Task: estimate the r2SCAN result for the (201) surface of Sc2Pt2Sn (space group P4/mbm).
Answer: surface energy 1.24 J/m²

Q: What does r2SCAN give for a (1 1 0) slab of Ta2MoIr (space group P42/mmc, tetragonal)?
A: The surface energy is 3.00 J/m².

Task: estimate the r2SCAN result for a (1 0 1) slab of ZnGaAlS4 (space group I-4, tetragonal) (remark: may be polar).
Answer: surface energy 0.66 J/m²

Q: What does r2SCAN+rVV10 give for a (0 0 1) slab of tetragonal SnO?
A: The surface energy is 0.27 J/m².

Q: What does r2SCAN+rVV10 give for a (1 1 0) slab of CsCl-type OsAl?
A: The surface energy is 2.96 J/m².

Task: estimate the r2SCAN+rVV10 result for a (1 1 -2) slab of Cd2InBi5 (space group Cm, monoclinic).
Answer: surface energy 0.46 J/m²

Q: What does r2SCAN+rVV10 give for the (11-20) surface of Y2ReAl3 (space group P63/mmc)?
A: The surface energy is 1.70 J/m².

Task: estimate the r2SCAN result for a (1 0 -1) slab of ordered Sr0.25Ca0.75NiS2O8 (space group C2, monoclinic).
Answer: surface energy 0.72 J/m²

Q: What does r2SCAN give for a (3 0 1) slab of Ho3Te2 (space group Pnma, orthorhombic)?
A: The surface energy is 0.82 J/m².

Task: estimate the r2SCAN+rVV10 result for a (2 1 1) slab of ordered BeSn0.5Ge0.5P2 (space group I-4, tetragonal) (remark: may be polar).
Answer: surface energy 1.31 J/m²

Q: What does r2SCAN give for a (11-20) slab of Ti3MnCo4 (space group R-3m, rhombohedral)?
A: The surface energy is 2.47 J/m².

Q: What does r2SCAN give for a (10-17) slab of ordered Ba0.4375Sr0.5Ca0.0625O (space group R-3m, rhombohedral)?
A: The surface energy is 0.69 J/m².